Simulation summary

compound & symmetry & functional & remark & energy of mixing from PbHg2ZnTe4 and PbHg2ZnS4 in the Pmm2 structure [meV/atom] \\
\hline
PbHg₂ZnTe₂S₂ & Pmm2 & rVV10 & doubtful: the cell and its end members may not have kept one structure & 57.11 \\
PbHg₂ZnTeS₃ & Pmm2 & SCAN & doubtful: it includes the strain energy of another functional's geometry & -1.647 \\